According to r2SCAN, a neutral zirconium-on-magnesium antisite (Zr$_{Mg}$) (14-fold site) in Mg$_{3}$ZrCu$_{4}$ (R$\bar{3}$m) (32 atoms per supercell) has a mean outward relaxation of the nearest neighbours around the defect of 0.022 Å and a max. displacement of host atoms of 0.155 Å. According to PBEsol+DMFT, the (100) surface of Z-phase TaCrN (P4/nmm) (6.0 Å film) has a calculated VBM–CBM gap of 0.00 eV. At the HSE06 level, the neutral hydrogen interstitial (H$_{i}$) in ZrRh$_{5}$P (P4/mmm) (relative to the pure elements, supercell of 28 atoms) (remark: doubtful: it includes the strain energy of another functional's geometry) shows a defect formation energy of -0.29 eV. According to r2SCAN+SOC, Hg substituting for Ga in Sr3Ga2P4 (C2/c) (1 in 8) has a calculated largest gap near E$_{F}$ of 1.338 eV and a calculated energy gap between occupied and unoccupied states of 0.000 eV. According to HSE06, gold on the zinc site (Au$_{Zn}$) (next to 9 Ni and 3 Zn) in Ni$_{3}$Zn$_{4}$ (P6$_{3}$/m) (substitution level 1/16) has a density of states N(E) averaged over approximately E$_{F}$ ± 0.4 eV of 0.371 states/eV per atom. At the PBEsol level, Au$_{3}$Cu$_{12}$Zn$_{10}$Ag$_{2}$ (C2/m) (near configuration) (remark: doubtful) shows a density of states N(E) averaged over approximately E$_{F}$ ± 0.4 eV of 0.313 states/eV per atom and an energy of the pair relative to the two isolated defects of 0.052 eV. At the r2SCAN level, a neutral chromium vacancy defect (Vac$_{Cr}$) in sodium chromate (I$\bar{4}$2m) (28 atoms per supercell) shows a mean outward relaxation of the nearest neighbours around the defect of -0.499 Å and a max. displacement of host atoms of 0.778 Å. At the rVV10 level, a sheet of Pt4S2Se3Te3 (Cm) (2 layers) (remark: doubtful) shows an E$_{vac}$ − E$_{F}$ of 4.42 eV.